First-principles data

compound & case & method & result \\
\hline
gaseous InFI2 & name: fluorodiiodoindium & ωB97M-V//ωB97X-D3(BJ) & In 5s weight in the excess-electron MO of the relaxed anion 37 %; I 5p weight in the excess-electron MO of the relaxed anion 32 %; In 5p weight in the excess-electron MO of the relaxed anion 20 %; F 2p weight in the excess-electron MO of the relaxed anion 5 %; fraction of the excess-electron orbital not spanned by the occupied free-atom shells at the anion equilibrium geometry 6 %; r.m.s. radius of the attached electron's orbital in the geometry-optimised anion 2.4 angstrom \\
gaseous InEtCl & name: chloro(ethyl)indium & ωB97M-V//ωB97X-D3(BJ) & In 5s weight in the excess-electron MO of the relaxed anion 28 %; C 2p weight in the excess-electron MO of the relaxed anion 27 %; In 5p weight in the excess-electron MO of the relaxed anion 27 %; Cl 3p weight in the excess-electron MO of the relaxed anion 5 %; H 1s weight in the excess-electron MO of the relaxed anion 4 %; fraction of the excess-electron orbital not spanned by the occupied free-atom shells at the anion equilibrium geometry 5 % \\